First-principles data

When TiO2:Sn (rutile, 5 Sn_Ti in 8 f.u.) (disorder modeled by one quasirandom supercell at zero stress) is calculated with HSE06 on r2SCAN+rVV10 geometries (remark: not checked against measurements), the total energy referenced to 0.375 rutile-phase TiO2 plus 0.625 rutile-phase SnO2 is 79.2 meV per formula unit.